Computed values

Task: estimate the r2SCAN result for monoclinic Ta-Fe-Co-Sn compound Ta3Fe3Co5Sn [Cm, monoclinic] (remark: doubtful: it includes the strain energy of another functional's geometry).
Answer: energy of mixing from Ta3Fe8Sn and Ta3Co8Sn in the R3m structure 0.927 meV/atom